Calculated properties

monoclinic HfO2 (P21/c), Si on Hf's site next to W on Hf's site, charge -1, spin 1/2, about C1 symmetry, nucleus: Si with 3 O at 1.67 to 1.70 Å, part of the defect, 4.2 Å from the atom with the most spin by r²SCAN on HSE06 geometries (remark: may be spin-contaminated) -> net spin on the atom (in its Voronoi cell) -0.600 electrons
4H-carborundum, complex formed by C-site S and Si-site vanadium, 4H polytype, charge 0, spin 3/2, on the quasi-cubic site of C and the quasi-cubic site of Si, about Cs symmetry, nucleus: C with 3 Si at 1.81 to 1.83 Å and 1 V at 2.02 Å, 2.02 Å from the atom with the most spin by r²SCAN on HSE06 geometries -> net spin on the atom (in its Voronoi cell) 0.028 electrons
gallium(III) phosphide, Si-vacancy pair (Si_Ga–V_P), charge -1, spin 1/2, about C1 symmetry, nucleus: Ga with 3 P at 2.39 to 2.41 Å, with the most spin by PBEsol on HSE06 geometries (remark: a lower, rearranged state exists) -> net spin on the atom (in its Voronoi cell) 0.328 electrons
hexagonal lanthanum(III) oxide (P-3m1, trigonal), La-site Cu, charge +1, spin 1/2, about C1 symmetry, nucleus: La with 7 O at 2.34 to 2.82 Å, 2.73 Å from the atom with the most spin by PBEsol on HSE06 geometries (remark: a lower, rearranged state exists) -> net spin on the atom (in its Voronoi cell) -0.005 electrons
wurtzite GaN (P63mc), Mn on Ga's site next to interstitial N, charge -1, spin 2, about Cs symmetry, nucleus: Mn with 5 N at 1.92 to 2.12 Å, part of the defect and with the most spin by PBEsol on HSE06 geometries -> net spin on the atom (in its Voronoi cell) 3.606 electrons
ordered Hf0.5Zr0.5O2 (Pc, monoclinic), N-Y pair (N_O–Y_Zr), polar orthorhombic phase, Hf and Zr in alternate (001) planes, charge +3, spin 1/2, on the O site with 1 Hf and 2 Zr at a mean 2.11 Å, about C1 symmetry, nucleus: Y with 7 O at 2.09 to 2.77 Å and 1 N at 2.35 Å, part of the defect, 2.35 Å from the atom with the most spin by DD-PBE0 on HSE06 geometries -> net spin on the atom (in its Voronoi cell) 0.020 electrons
elemental silicon, Bi-Te pair (Bi_Si–Te_Si), charge 0, spin 1/2, about C3v symmetry, nucleus: Si with 4 Si at 2.35 to 2.36 Å, 3.87 Å from the atom with the most spin, mean of 3 alike by PBEsol on HSE06 geometries (remark: probably depends on the cell's size) -> net spin on the atom (in its Voronoi cell) 0.011 electrons